When C(Al) in YAl₃N₄ [Cm] (atomically ordered alloy, substitution at the 2a Wyckoff site, 4 neighbouring N atoms, average site–N distance 1.96 Å) is calculated with DD-RSH-CAM, the shortest C–N bond length, q = +1 is 1.35 Å, the magnitude of the C displacement from its lattice site for defect charge +1 is 0.87 Å, the shortest C–N bond length, q = -1 is 1.36 Å and the magnitude of the C displacement from its lattice site for defect charge -1 is 1.19 Å. When a C atom (in C2H5; bonded to 2 H and C, and to 3 W of the surface) of reacted ZnEt2 (split into C2H5Zn (on W) and C2H5 (on W)) on pristine tungsten (110) substrate (surface coverage 0.88 nm⁻²) is calculated with r2SCAN ΔSCF on r2SCAN+rVV10 geometries (remark: not checked against measurements; other products may be lower), the core-level C 1s binding-energy shift (relative to C bonded to 2 H, C and Zn in gaseous ZnEt2, after adding the adsorbate-free surface's work function) is 0.27 eV, the initial-state part of the C 1s shift (relative to C bonded to 2 H, C and Zn in gaseous ZnEt2, after adding the adsorbate-free surface's work function) is 3.13 eV and the final-state (screening) part of the C 1s shift (relative to C bonded to 2 H, C and Zn in gaseous ZnEt2, after adding the adsorbate-free surface's work function) is -2.86 eV. We ran RPBE on rescaled PBEsol geometries on the [011]-oriented step edge on the (100) face of titanium mononitride [Fm3̄m] (unreconstructed single-layer step, vicinal (9 1̄ 1) surface, terrace width 13.4 Å, most stable edge termination in PBEsol at mid-range chemical potentials, lowest-coordinated atom 3-fold N, excess of 0.5 N atoms per period relative to bulk plus terraces) (remark: the same calculation in r2SCAN+rVV10 missed its lab check) and found that its formation energy per step period at the center of the chemical potential range bounded by the pure elements is 827 meV, its step energy per unit length at chemical potentials midway between the pure-element limits is 273.3 meV/Å, its formation energy per step period at the chemical potential of elemental titanium is 1595 meV and its formation energy per step period at the chemical potential of elemental nitrogen is 60 meV. We ran transition-state theory on rev-vdW-DF2//r2SCAN+rVV10 on the reaction Cl* + H* → HCl(g) (recombinative desorption; both atoms leave one Si atom) with both atoms from the first of two neighbouring top atoms that aren't dimerised (SiH-Cl and GeH-H) on otherwise H-terminated Si(001)-(2×1) (2.36 nm² surface cell) (remark: r2SCAN+rVV10 missed its lab check on barriers) and found that its log10 k (k in s⁻¹) at 400 °C is -3.8, its log10 k (k in s⁻¹) at 600 °C is 0.3, its log10 k (k in s⁻¹) at 800 °C is 2.9 and its log10 k (k in s⁻¹) at 1000 °C is 4.6. We ran CCSD(T)//ωB97X-D3(BJ) on gaseous Ag(N2) (name: (dinitrogen)silver) (remark: not checked against measurements) and found that its IE_v is 7.44 eV, its IE_ad is 6.92 eV, its vertical electron affinity (VEA) is 1.25 eV, its adiabatic electron affinity Eea is 1.31 eV and its vertical detachment energy of the anion is 1.31 eV. When a Zn atom (bonded to 4 O; 3.21 Å from the defect) at an O vacancy (charge +2; the missing O was bonded to 2 In and 2 Zn; nearest metals In at 1.6 Å, Zn at 2.8 Å, In at 2.8 Å, Zn at 3.2 Å and Zn at 3.2 Å) in a-InZnO (In:Zn = 1:3) is calculated with r2SCAN meta-GGA (remark: not checked against measurements; a learned potential made the glass; includes a lasting rearrangement of the glass; without the cell's charged background, about 0.2 eV higher per unit of positive charge; with the core hole its sign may differ), the initial-state Zn 1s core-level binding energy shift relative to the Zn average in the defect-free film is 0.02 eV and the Zn 1s binding energy shift in the initial-state approximation, relative to the same atom without the defect is 0.15 eV. When Znᵢ in α-germanium (uncharged) is calculated with r2SCAN meta-GGA, the Zn–Ge interatomic distance (4 closest Ge neighbours) is 2.56 Å and the Zn–Ge distance (5th to 10th nearest Ge atoms) is 2.88 Å. We ran harmonic transition-state theory on rev-vdW-DF2 on the elementary step HCO* → CH* + O* at the Al/Sc-terminated (111) surface of Al₃Sc (remark: this method missed its lab check on barriers) and found that its log10 kf(200 °C) in s⁻¹ is 11.0, its log10 kf(300 °C) in s⁻¹ is 11.4, its log10 kf(400 °C) in s⁻¹ is 11.7 and its log10 of the reverse reaction rate per site in s⁻¹ at unit coverages and 300 °C is -5.3. We ran GGA-PBEsol on the band of the Hf-O stretch of OH bonded to Hf (mixed with the torsion of OH bonded to Hf; one mode per cell) at the reacting site before the step O-H* + SiMe3Cl → O-SiMe3* + HCl on OH-covered monoclinic HfO₂(1̄11) (2.3 terminal OH nm⁻², 2.3 bridging OH nm⁻²) (cell area 1.3 nm²) and found that its average length of the bonds undergoing the stretching vibration is 2.049 Å. When the attack of HCl in water that splits the Al–O bond of the anionic aluminum silicate model cluster [Al(OH)₃–OSi(OH)₃]⁻ (extra explicit H2O: 3, etchant: 1 mol/L, preassociated, pathway: metal binds incoming ligand first) is calculated with ωB97M-V/SMD//B3LYP-D4 (remark: this method missed its lab check; includes the metal's uptake of water; the metal may hold too few waters; forms with a further bridge, which can be much lower, were left out), the Gibbs free energy of the reactant complex relative to the separated reactants at 25 °C is -35.4 kJ mol⁻¹, the relative Gibbs energy of TS1 (Al-Cl bond forming and H transfer, 25 °C, separated reactants taken as zero) is 16.7 kJ mol⁻¹, the intermediate free energy referenced to the free reactants (bond not yet broken, entering group other than water bonded to the metal, 25 °C) is 3.8 kJ mol⁻¹, the Gibbs free energy change ΔG on going from the separated reactants to the second TS (Al–O scission) at 25 °C is 14.2 kJ mol⁻¹ and the G_rel of the product complex (25 °C, reference: infinitely separated reactants) is -1.2 kJ mol⁻¹. We ran r2SCAN-D4//ωB97X-D3(BJ) on the gas-phase ion-pair formation e⁻ + Si(OH)(OtBu)2 → Si(OH)(OtBu)⁺ + OtBu⁻ + e⁻ (remark: not checked against measurements) and found that its 0 K thermochemical threshold energy is 9.42 eV. We ran HISS on O-vacancy defect in an a-Ga-Zn-O film composition of Ga:Zn = 1:5 (atomic) (electron chemical potential at the CBM, ½O₂ as the reservoir) (remark: a learned potential made the glass; not checked against measurements) and found that its standard deviation over samples of the minimum E_form plus long-range migration barrier, charge state +2 is 0.38 eV.